Formula & Symmetry & System & Method & Remark & Surface energy [J/m²] \\
\hline
Ca2 I1 Ir2 (0001) & P$\bar{6}$m2 & - & r2SCAN meta-GGA & - & 0.3 \\
BaAu2 & P6/mmm & (11-22) surface & r2SCAN meta-GGA & - & 0.6 \\
LuNiC2 & Amm2 & (111) surface, no spin & r²SCAN+rVV10 & - & 1.9 \\
N3 W1 Y1 (001) & Cc & - & r2SCAN meta-GGA & - & 1.5 \\
Cd1 I1 (11$\bar{2}$) & C2/m & - & r²SCAN+D4 & - & 0.1 \\
W2CO2 & P-6m2 & (10-10) surface & r2SCAN meta-GGA & perhaps lowered by a distortion & 2.9 \\
Ag2 Sc1 Y1 (331) & Fm$\bar{3}$m & - & DFT (PBE) & - & 1.1 \\
Pd1 Tl1 (111) & Pm$\bar{3}$m & - & r²SCAN+rVV10 & - & 0.9 \\
O4 Pd3 Sr1 (211) & Pm$\bar{3}$n & - & r²SCAN+rVV10 & - & 1.6 \\
Al1 Ba1 Ge1 (0001) & P$\bar{6}$m2 & - & DFT (PBE) & - & 0.7 \\
CsFe2P2 & I4/mmm & (001) surface & DFT (PBE) & - & 0.3 \\
Au1 Ba1 (221) & Pm$\bar{3}$m & - & DFT (PBE) & - & 0.4 \\
B6 Ba3 Rh7 (101) & F222 & - & r2SCAN meta-GGA & - & 1.2 \\
RaCuN & Cmcm & (100) surface & r²SCAN+rVV10 & - & 0.7 \\
InN & F-43m & (110) surface & r²SCAN+rVV10 & - & 1.7 \\
O4 Sm1 V1 (001) & I4$_{1}$/a & - & r2SCAN meta-GGA & - & 0.8 \\